First-principles data

Task: estimate the MACE-MPA-0 (machine-learned potential) result for a (110)-oriented surface of TiVZn4 [P4/mmm] (d_slab = 7.7 Å).
Answer: surface energy γ 1.3 J/m2

Task: estimate the HSE06 result for the (100) surface of GaAlNAs [Pmn21] (6.9 Å film) (remark: doubtful: it includes the strain energy of another functional's geometry).
Answer: surface energy γ 0.6 J/m2

Task: estimate the PBEsol result for the (10-10) surface of Mg3Y3AgZn2 [P-62m] (12.9 Å film).
Answer: surface energy γ 1.3 J/m2

Q: What does PBEsol give for a (101)-oriented surface of Tb2BiO2 [I4/mmm] (d_slab = 3.7 Å)?
A: The surface energy γ is 0.9 J/m2.

Q: What does MACE-MPA-0 (machine-learned potential) give for a (110)-oriented surface of Mn2FeGa [Fm-3m] (d_slab = 4.1 Å)?
A: The surface energy γ is 1.7 J/m2.

Task: estimate the r2SCAN+D3(BJ)-ATM result for the (010) surface of Ca2CdAsBi [Cmc21] (8.1 Å film).
Answer: surface energy γ 0.9 J/m2

Q: What does r2SCAN+rVV10 give for a (10-10)-oriented surface of Ti3Ir2NiGa3 [P-62m] (d_slab = 6.1 Å)?
A: The surface energy γ is 2.8 J/m2.

Task: estimate the HSE06 result for a (001)-oriented surface of RhAg8 [I4/mmm] (d_slab = 8.1 Å) (remark: doubtful: it includes the strain energy of another functional's geometry).
Answer: surface energy γ 1.0 J/m2